Simulation summary

rev-vdW-DF2//r2SCAN+rVV10 run on α-cristobalite SiO2(101) with 4.9 F per nm², ligand transfer F* + Htfac → tfac* + HF (tfac = trifluoroacetylacetonate), which hands tfac to a top Si atom (originally bonded to 3 O and 1 F), 1.63 nm² cell (remark: r2SCAN+rVV10 missed its lab check on barriers; the product has a lower form) finished: overall energy barrier, desorption included (largest energy rise from any state to any later state) = 1.48 eV
r2SCAN+rVV10 on rescaled rev-vdW-DF2 geometries run on Cl diffusion into the Mo(111) surface, θ = 1.9 Cl atoms nm⁻², penetration from the preferred surface site to the preferred site 2.15–4.3 Å deep (remark: not checked against measurements; the saddle leads to a state with a displaced host atom) finished: overall barrier height excluding zero-point energy = 9.04 eV
r2SCAN+rVV10 run on hydroxylated α-Al2O3 (0001) with a bridging OH density of 15.3 nm⁻², reaction O-H* + Sn(tBu)(NMe2)3 → O-Sn(tBu)(NMe2)2* + HNMe2 (first ligand exchange), simulation box cross-sectional area: 1.37 nm2 (remark: this method missed its lab check on barriers; a lower path may exist; includes a rearrangement after desorption) finished: overall activation energy (maximum energy increase from any state to any later state, including desorption) = 0.90 eV
rev-vdW-DF2 run on inward diffusion of P at the Ru(10-10) surface, 1.4 P atoms/nm², from its most stable site on the surface to that 2.15 to 4.3 Å deep (remark: not checked against measurements; the saddle leads to a state with a displaced host atom) finished: overall barrier height excluding zero-point energy = 5.61 eV, ZPE correction to the activation energy = 0.01 eV, ν_0(300 °C) = 2.2e+12 s⁻¹